DFT-r2SCAN predicts that Mg3AsN (P63/mmc, no. 194) has a V/N of 15.2 A^3/atom.
r2SCAN+D4 gives the (010) surface of B2TeO6 (P21/c) a specific surface energy of 0.80 J m⁻².
DFT-r2SCAN gives Cr4C3 (Cmmm, no. 65) a V/N of 9.7 A^3/atom.
DFT-r2SCAN gives AcPt2As2 (Pnma, no. 62) a theoretical E_gap of 0.00 eV.